[transition-state theory with Eckart tunneling on ωB97M-V//ωB97X-D3(BJ)] the gas-phase reaction Al(CH3CH(CH3)O)(CH3)2 + Si(NH2)4 → Al(CH3)2(NH2) + Si(NH2)3(OCH(CH3)2), second reactant: a molecular model of an amino group; surface modeled: silicon nitride (remark: not checked against measurements; the pair has a much lower bound form, so the molecule may stay on the site instead; overstated, as the saddle lies below the reactants): log10 of the per-collision reaction probability at 100 °C in the high-pressure limit = -0.4, log10 of the per-collision reaction probability at 200 °C in the high-pressure limit = -1.8, log10 of the per-collision reaction probability at 300 °C in the high-pressure limit = -2.8, log10 of the per-collision reaction probability at 400 °C in the high-pressure limit = -3.5
[transition-state theory with Eckart tunneling on ωB97M-V//ωB97X-D3(BJ)] the gas-phase abstraction MoOCl4 + H → MoOCl3 + HCl (remark: not checked against measurements): log10 of the per-collision reaction probability at 100 °C in the high-pressure limit = -2.4, log10 of the per-collision reaction probability at 200 °C in the high-pressure limit = -2.2, log10 of the per-collision reaction probability at 300 °C in the high-pressure limit = -2.0, log10 of the per-collision reaction probability at 400 °C in the high-pressure limit = -1.9
[transition-state theory on rev-vdW-DF2//r2SCAN+rVV10] amorphous Si3N4 with surface densities of 4.3 NH2 and 4.3 NH per nm², reaction N-H* + GeCl4 → N-GeCl3* + HCl, lateral cell area 1.16 nm², under 10 Pa of gas (remark: this method missed its lab check on sticking probabilities; its edge-sharing tetrahedra may be unusually reactive; one patch of a glass that a learned potential made; the slab has a lower form): log10 of the reaction probability at 250 °C = -3.0
[transition-state theory with Eckart tunneling on ωB97M-V//ωB97X-D3(BJ)] homogeneous gas reaction SiH(CH3)3 + O → SiH(CH2)(CH3)2 + OH (abstraction by O): log10 of the per-collision reaction probability at 100 °C in the high-pressure limit = -4.7, log10 of the per-collision reaction probability at 200 °C in the high-pressure limit = -4.3, log10 of the per-collision reaction probability at 300 °C in the high-pressure limit = -4.0, log10 of the per-collision reaction probability at 400 °C in the high-pressure limit = -3.8
[transition-state theory on optB88-vdW//r2SCAN+rVV10] bare TiN(100), reaction Ru(PhEt)(Et-chd) → Ru(PhEt)* + Et-chd* (Ru(PhEt)(Et-chd) = (1-ethyl-1,4-cyclohexadiene)(ethylbenzene)ruthenium) at a full inhibitor layer of pyridine (bound by pyridine → C5H4N* + ½ H2; 4.5 per nm²), less one molecule per cell,, 1.78 nm² cell, gas at 10 Pa (remark: not checked against measurements; from a constrained structure, not a true saddle; with estimated vibrations): log10 of the reaction probability at 250 °C = -40.1
[transition-state theory with Eckart tunneling on ωB97M-V//ωB97X-D3(BJ)] the gas-phase oxygen transfer WOCl4 + CO → WCl4 + CO2 (remark: this method missed its lab check on rates; part of the path wasn't followed, so the barrier may be higher; needs a change of spin, so may be far slower; a far lower saddle may exist; strong spin-orbit coupling is left out): decadic logarithm of the fraction of reactive collisions for the singlet pathway in the infinite-pressure limit at 100 °C = -28.2, decadic logarithm of the fraction of reactive collisions for the singlet pathway in the infinite-pressure limit at 200 °C = -23.2, decadic logarithm of the fraction of reactive collisions for the singlet pathway in the infinite-pressure limit at 300 °C = -19.9, decadic logarithm of the fraction of reactive collisions for the singlet pathway in the infinite-pressure limit at 400 °C = -17.6
[transition-state theory with Eckart tunneling on ωB97M-V//ωB97X-D3(BJ)] SiF4 + SiCl2 → SiCl2FSiF3 (insertion, gas phase) (remark: this method missed its lab check on rates; may be far slower at low pressure): log10 of the per-collision reaction probability at 100 °C in the high-pressure limit = -15.5, log10 of the per-collision reaction probability at 200 °C in the high-pressure limit = -13.2, log10 of the per-collision reaction probability at 300 °C in the high-pressure limit = -11.7, log10 of the per-collision reaction probability at 400 °C in the high-pressure limit = -10.6
[transition-state theory on rev-vdW-DF2//r2SCAN+rVV10] bare C54-TiSi2(001), reaction MoO2Cl2 → MoO2Cl* + Cl* at a full inhibitor layer of pyridine (bound by pyridine → C5H4N* + H*; 3.8 per nm²), less one molecule per cell,, 1.57 nm² cell, gas at 10 Pa (remark: not checked against measurements; from a constrained structure, not a true saddle; the slab has a lower form; with estimated vibrations): log10 of the reaction probability at 400 °C = 0.0